First-principles data

compound  symmetry  case  theory  remark  result
La-doped ferroelectric orthorhombic ZrO₂ (Pca2_1, 12.5% of cation sites) with charge-compensating vacancies on 3.12% of the O sites and the dopants successively filling adjacent cation planes perpendicular to the a axis  -  unstrained Zr₂₈La₄O₆₂ supercell  DFT-r2SCAN  not checked against measurements; a more distorted form of the stress-free polar phase is lower  Hill bulk modulus 160 GPa; Hill shear modulus 68 GPa
rutile-based superlattice of TiO₂ and SiO₂ layered parallel to the (001) plane  -  2/2 cation-plane stacking, stress-free, P-421m symmetry, parent rutile axes (a ≤ b)  DFT (LDA)  the same calculation in PBEsol on the r2SCAN+rVV10 structure missed its lab check  optical permittivity along a 5.66; optical permittivity along b 5.66; optical permittivity along c 6.29
reaction H₂NCH₂CH₂NH₂(g) + e⁻ → NH₂CHCH₂NH₂(g) + H⁻(g)  -  parent molecule: ethylenediamine  r2SCAN-D4//ωB97X-D3(BJ)  not checked against measurements  thermochemical threshold energy at 0 K 2.92 eV
calcium and silicon co-doped AlN, hexagonal BN-like polymorph with planarity enforced, 8.33% and 8.33% of cation sites respectively  -  epitaxially strained to the (0001) plane of the wurtzite phase at -3% biaxial strain, single Al₄₀Ca₄Si₄N₄₈ SQS  DFT (LDA)  not checked against measurements  energy relative to the wurtzite film 626.4 meV per formula unit
W(110) with its terrace covered by 5.3 Cl per nm²  -  etch step *WCl4 + *Cl → WCl5(g) (the W is an adatom, and takes Cl from the terrace), 1.13 nm² supercell  transition-state theory on rev-vdW-DF2//r2SCAN+rVV10  not checked against measurements; a higher saddle may lie on the way; the products lie above the transition state  log10 of the rate constant of crossing the barrier in s⁻¹ (25 °C) 2.6; log10 of the rate constant of crossing the barrier in s⁻¹ (250 °C) 6.9; log10 of the rate constant of crossing the barrier in s⁻¹ (600 °C) 9.1
adsorbate-free Mo (110) facet  -  C atom (bonded to O and W, and to 3 Mo of the surface; C-O 1.36 Å, C-W 2.46 Å, C-surface Mo 2.03 to 2.30 Å; one of 2 alike) of intact adsorbed W(CO)6, adsorbed at a surface density of 0.89 × 10¹⁴ per cm²  r2SCAN ΔSCF on r2SCAN+rVV10 geometries  its lab check passed, but had no case like this; partly dissociated, with a bond stretched by over 18%  core-level C 1s binding energy (from the Fermi level, calibrated to one measured line) 284.26 eV
the gas-phase dissociative electron attachment e⁻ + IrCl2(NH2) → IrCl(NH2)⁻ + Cl  -  -  ωB97M-V//ωB97X-D3(BJ)  not checked against measurements  thermochemical threshold energy at 0 K 0.81 eV
isolated system of one neutral manganese atom and one neutral rubidium atom  -  lowest electronic state found, relative to the separated-atom limit  scalar-relativistic LDA  not checked against measurements  interaction energy (0.6 Å apart) 859.9 eV; interaction energy (0.7 Å apart) 508.4 eV; interaction energy (0.8 Å apart) 302.4 eV; interaction energy (0.9 Å apart) 181.4 eV; interaction energy (1 Å apart) 114.2 eV; interaction energy (1.1 Å apart) 72.43 eV
a-Ga₂O₃  -  O atom (neighbours Ga at 1.85 Å (which has 3 O), Ga at 1.89 Å (5 O), Ga at 1.99 Å (5 O); 5.03 Å from the defect) at an O vacancy holding two H (charge +1; as one H on metal and a hydroxyl; the missing O was bonded to 3 Ga; nearest metals Ga at 2.0 Å, Ga at 2.2 Å, Ga at 2.6 Å, Ga at 2.7 Å and Ga at 2.9 Å)  LAK on r2SCAN geometries  a learned potential made the glass; this form is never the stable one in HSE06  net s spin on the atom (in its PAW sphere) 0.007 electrons; net p spin on the atom (in its PAW sphere) 0.050 electrons
polar orthorhombic (Pca21) ZrO2 with Sc on 6.25% of the cation sites, compensating vacancies on 1.56% of the O sites and uncompensated vacancies on 1.56% of the O sites  -  stress-free, one quasi-random Zr30Sc2O62 cell  DFT-r2SCAN  not checked against measurements  Hill bulk modulus 201 GPa; Hill shear modulus 98 GPa
free-standing wurtzite (P6_3mc) GaN(10-10) slab with 4 cation layers  -  clean slab  r2SCAN+rVV10  this method missed its lab check  change from the bulk in the spacing between cation layers 1 and 2 (counted from the surface, mean of both faces) -2.8 %; change from the bulk in the spacing between cation layers 2 and 3 (counted from the surface, mean of both faces) -0.9 %
γ-TiCu  P4/nmm  (101) single crystal, transport along [010], fully diffuse surface scattering (p = 0)  r2SCAN + a Boltzmann size-effect model  not checked against measurements; its bulk resistivity comes from a calculation that missed its lab check  thin-film resistivity at 295 K (5 nm thick) 26.8 μΩ cm; thin-film resistivity at 295 K (10 nm thick) 21.3 μΩ cm; thin-film resistivity at 295 K (20 nm thick) 18.6 μΩ cm
hydroxylated monoclinic HfO₂(-111) surface with terminal and bridging OH densities of 2.3 and 2.3 nm⁻², respectively  -  reaction O-H* + Hf(MeCp)2Me(OMe) → O-Hf(MeCp)2(OMe)* + CH4 (first ligand exchange), 1.31 nm² supercell  HSE06-D3(BJ)//r2SCAN+rVV10  not checked against measurements; other bonds change too  reaction energy (from the separated reactants to the separated products) -2.84 eV; reaction energy (from the separated reactants to the adsorbed products, before desorption) -3.23 eV; desorption energy of the gaseous product 0.38 eV
a-InGaZnO₄  -  O atom (bonded to 1 In, 1 Ga and 1 Zn; 3.19 Å from the defect) at interstitial H (charge -1; as a hydroxyl; nearest metals Ga at 2.4 Å, Zn at 2.7 Å, In at 2.7 Å, Ga at 2.9 Å and Ga at 3.0 Å)  LAK on r2SCAN geometries  such values missed their lab check; a learned potential made the glass; metals trap two of the electrons, and in HSE06 such forms are almost never as stable as charge +1; includes a lasting rearrangement of the glass; the sign means little, as η is near 1  quadrupole coupling C_Q of ¹⁷O 4.19 MHz
(La, N) co-substituted perovskite CaTiO₃ (1 La on Ca sites and 1 N on O sites per 8 formula units)  -  most stable configuration found, fully relaxed, P1 symmetry, pseudocubic a ≤ b ≤ c, clamped single-domain values at 0 K  DFT (LDA)  the same calculation in r2SCAN+rVV10 missed its lab check; functionals disagree on how polar it is; the cell is polar, so this may be a frozen ferroelectric's response; r2SCAN+rVV10 overestimates undoped CaTiO3's permittivity  permittivity between fields of ±1 MV/cm (along c) 130; polarization induced by 1 MV/cm (along c, in the stiffer sense) 10.96 μC/cm²; energy density stored at 1 MV/cm (along c, in the stiffer sense) 4.67 J/cm³; polarization induced by 1 MV/cm (along c, in the softer sense) 11.84 μC/cm²; energy density stored at 1 MV/cm (along c, in the softer sense) 4.73 J/cm³
NiAs-type PtBi  P6₃/mmc  -  TASK  not checked against measurements  ballistic conductance per area (across the (0001) plane) 0.689 ×10¹⁵ S/m²; ballistic conductance per area (across the (10-10) plane) 0.801 ×10¹⁵ S/m²; ballistic conductance per area (across the (11-20) plane) 0.816 ×10¹⁵ S/m²; ballistic conductance per area (across the (10-11) plane) 0.762 ×10¹⁵ S/m²; ballistic conductance per area (mean over all planes) 0.757 ×10¹⁵ S/m²
gaseous GeHF3  -  name: trifluorogermane  B2GP-PLYP-D3(BJ)//ωB97X-D3(BJ)  -  vertical ionization energy 14.30 eV
D022 Al₃Ta  I4/mmm  -  optB88-vdW//rev-vdW-DF2  -  harmonic enthalpy of formation at 298 K -0.316 eV/atom
5-layer MoS₂ slab with the stacking sequence AbA-BaB-AcA-BaB-AbA  -  bottom-up stacking notation, uppercase anions  HSE06 on r2SCAN+rVV10 geometries  not checked against measurements  valence band maximum relative to the vacuum above (at Γ) -5.735 eV; share of the valence band maximum on layer 1 from the bottom 4 %; share of the valence band maximum on layer 2 from the bottom 24 %; share of the valence band maximum on layer 3 from the bottom 44 %; share of the valence band maximum on layer 4 from the bottom 24 %; share of the valence band maximum on layer 5 from the bottom 4 %
ZnTe  F-43m  γ-line for a rigid shift of 1/2[1-10] on the (111) plane, shuffle-type slip, interplanar direction extended by 3%, energy counted with the work against the fixed normal stress  HSE06 on r2SCAN geometries  not checked against measurements  unstable stacking fault energy (also relaxed sideways) 677 mJ/m²
dissociation of adsorbed HCN into adsorbed CN and H on Al(CH₃)-precovered Al/Ni-terminated NiAl(110) (7.5 Al(CH₃)/nm²)  -  supercell area of 0.94 nm²  rev-vdW-DF2  the barrier may be too high, as the path starts above the reactants' lowest state; the saddle has no imaginary mode on a rigid slab; the layer rearranges into a higher form than its reference, and a lower one may exist  C-H distance in the transition state (breaking bond) 1.30 Å; net Bader charge on the adsorbate in the transition state -0.67 e; zero-point correction to the forward barrier -0.13 eV
α-AlF3(01-12) with one added AlF3 unit  -  ligand transfer F* + SiHCl(CH3)2 → Cl* + SiHF(CH3)2, which hands Cl to the added Al atom (originally bonded to 5 F), 1.92 nm² cell  RPBE//r2SCAN+rVV10  not checked against measurements  adsorption energy before reaction (negative if bound) -0.08 eV; reaction energy (from the separated reactants to the separated products) 0.24 eV; reaction energy (from the separated reactants to the adsorbed products, before desorption) 1.02 eV; desorption energy of the gaseous product -0.77 eV; reaction energy (from the separated reactants to the separated products, in the surface's lowest form found) -0.03 eV
reaction RuF* → Ru* + F* on Ru(0001) precovered with 7.9 SiF per nm²  -  supercell area of 1.02 nm²  RPBE//rev-vdW-DF2  the layer has a lower arrangement that the search missed; the barrier may be too high, as the path starts above the reactants' lowest state; counts from the reactant's rearranged layer; the top may be too high, as its layer is in a higher form than the reactant's; the search may have missed a lower arrangement of the layer; a lower path, on which other bonds change too, may exist  reverse activation barrier from the separately adsorbed products 1.94 eV; energy of the transition state less that on the clean surface, both relative to the gas 1.27 eV
the sublimation Cu3(C5H7N2)3(s) → Cu3(C5H7N2)3(g) (C5H7N2 has SMILES Cc1cc(C)[n-]n1)  -  molecular crystal, space group P-1, 2 formula units per primitive cell  r2SCAN-D4//rev-vdW-DF2  the same calculation in rev-vdW-DF2 missed its lab check on differences between like compounds  static sublimation energy (no vibrations) 192.5 kJ/mol; sublimation enthalpy at 298 K (estimated as the static energy minus 2RT) 187.6 kJ/mol; D4 dispersion part of the static sublimation energy 108.2 kJ/mol
Cl2 adsorbed on hydroxylated bixbyite Y2O3(111), with 3.1 bridging OH per nm²  -  coverage 0.52 per nm², intact  r2SCAN+rVV10  partly dissociated, with a bond stretched by over 18%  net Bader charge on the adsorbate -0.54 e; vacuum level shift on adsorption 0.83 eV
SiC  F-43m  C primary knock-on atom (PKA), PKA coordinated by 4 Si, 184-atom supercell, 0 K, recoil about 3° off [100] and 52° from the direction to a bonded neighbor, impact parameter 0.2 Å with the C atom 4.3 Å ahead, single trajectory, PKA energy 18.8 eV  RPBE on r2SCAN geometries  not checked against measurements  energy stored in the relaxed damage 10.77 eV
fluorinated α-Al2O3(0001), with 10.2 F per nm²  -  reaction Al(Me2amd)2* + F* → Al vacancy + AlF(Me2amd)2(g) (Me2amd = N,N'-dimethylacetamidinate) at a top Al atom (originally bonded to 3 F and 3 O), in a rebuilt form of the surface, 1.37 nm² cell  rev-vdW-DF2//r2SCAN+rVV10  not checked against measurements; the starting site has a lower form; the surface has many rebuilt forms, and lower ones may exist  desorption energy of the etch product 5.53 eV
H interstitial near the amorphous Al₂O₃/amorphous SiO₂ interface  -  site in a-Al₂O₃ at 2.1 Å from interface no. 1, bound to 1 O in the +1 state and to 2 Al in the -1 state, Fermi energy at the a-Al₂O₃ valence band edge, vs. H₂ molecules  DFT-HSE06  one site in one model; not checked against measurements  formation energy (charge 0) 2.56 eV
an O vacancy near the interface of amorphous HfO2 on amorphous InGa3Zn2O8  -  1.4 Å into the amorphous InGa3Zn2O8 from interface 1, at a site bonded to 2 Ga + 1 Hf  DFT-r2SCAN  one site in one model; shallow levels aren't counted; includes a wider rearrangement of the stack; a lower structure may be missing  stable charge across the gap of amorphous InGa3Zn2O8 2 e
reaction ZnCl(NiPr₂)(g) + e⁻ → Zn(NiPr₂)(g) + Cl⁻(g)  -  -  B2GP-PLYP-D3(BJ)//ωB97X-D3(BJ)  not checked against measurements  thermochemical threshold energy at 0 K 1.11 eV
CoCl2(10-14)  -  reaction Co* + Cl* + HNMe2(g) → Co(NMe2)* + HCl(g) at a top Co atom (originally bonded to 5 Cl), 1.49 nm² cell  rev-vdW-DF2//r2SCAN+rVV10  not checked against measurements; its electronic state is in doubt  reaction energy of the ligand's uptake 0.52 eV
nitrided SiO₂ film on the polar 4H-SiC surfaces  -  Si atom (bonded to 3 O at 1.61 to 1.65 Å and 1 Si at 2.53 Å; 1.4 Å from the defect's centre; 4.7 Å into the amorphous SiO2 from the interface at the Si face (0001) of 4H-SiC) at an O vacancy (charge 0; 5.4 Å into the amorphous SiO2 from the interface at the Si face (0001) of 4H-SiC) in a stack  PBEsol ΔSCF on HSE06 geometries  atoms' shifts narrowly missed their lab check; one small model of the interface; the frozen core made Si's shifts 12% too large in test molecules; includes this model's interface dipole  core-level Si 2p binding-energy shift (relative to the mean line inside the 4H-SiC without the defect) 1.92 eV; initial-state part of the Si 2p shift (relative to the mean line inside the 4H-SiC without the defect) 0.94 eV; final-state (screening) part of the Si 2p shift (relative to the mean line inside the 4H-SiC without the defect) 0.98 eV